Simulation summary

compound & space group & system & theory & remark & result \\
\hline
CGe5Si4 & Imm2, #44 & +1.5% equibiaxial strain in (001) & r²SCAN & - & volume 20 Å³/atom \\
gadolinium vanadate & P2/c, #13 & in the GdTaO4 lattice & GGA-PBEsol & doubtful & hole mass (harmonic mean over directions) 1.624 m_e \\